Simulation summary

TiN(111) covered by 2/3 ML O + 1/3 ML OH, both on the N sites that continue the bulk lattice, O atom (bonded to N, and to Ti of the surface) of intact adsorbed NO, adsorbate coverage of 1.08 per nm²
functional: r²SCAN+rVV10
remark: an idealized termination; a bond of the surface opens
oxygen–nitrogen bond length: 1.42 Å
distance from adsorbate O to the bonded surface Ti atom: 1.86 Å
height above the topmost non-hydrogen atom of the adsorbate-free surface: 1.5 Å

bare RuAl(110), O atom (bonded to N, and to Ru of the surface) of intact adsorbed N2O, coverage 1.00 per nm²
functional: r²SCAN+rVV10
remark: at best metastable, as a reacted form is lower
oxygen–nitrogen bond length: 1.35 Å
distance from adsorbate O to the bonded surface Ru atom: 2.03 Å
height above the topmost non-hydrogen atom of the adsorbate-free surface: 2.1 Å

clean NiSi(010) surface (indexed in Pnma with b as the shortest axis), O atom (bonded to N, and to Si of the surface) of intact adsorbed Co(CO)3(NO), adsorbate coverage of 0.89 per nm²
functional: r²SCAN+rVV10
remark: the thin slab distorts; the surface is metastable, as it has a lower form; partly dissociated, with a bond stretched by over 18%; a bond of the surface opens
oxygen–nitrogen bond length: 1.50 Å
distance from adsorbate O to the bonded surface Si atom: 1.71 Å
height above the topmost non-hydrogen atom of the adsorbate-free surface: 1.5 Å